When ordered HfTe0.75Se1.25 (#6) (temperature: 300, bands: hse06) is calculated with derived from Boltzmann transport at a constant relaxation time (r²SCAN's bands fitted to HSE06's, with spin-orbit coupling), and from Boltzmann transport with scattering in proportion to the density of states (r²SCAN's bands fitted to HSE06's, with spin-orbit coupling), the thermopower of the undoped material at 300 K on which the two transport models agree is 183 μV K⁻¹. When Cu2HgSnTe4 (I-42m) (temperature: 300, bands: hse06) is calculated with derived from Boltzmann transport at a constant relaxation time (r²SCAN's bands fitted to HSE06's, with spin-orbit coupling), and from Boltzmann transport with scattering in proportion to the density of states (r²SCAN's bands fitted to HSE06's, with spin-orbit coupling), the thermopower of the undoped material at 300 K on which the two transport models agree is -176 μV K⁻¹. When LaScNi2Bi2 (#115) (temperature: 300, bands: hse06) is calculated with derived from Boltzmann transport at a constant relaxation time (r²SCAN's bands fitted to HSE06's, with spin-orbit coupling), and from Boltzmann transport with scattering in proportion to the density of states (r²SCAN's bands fitted to HSE06's, with spin-orbit coupling), the thermopower of the undoped material at 300 K on which the two transport models agree is 32 μV K⁻¹.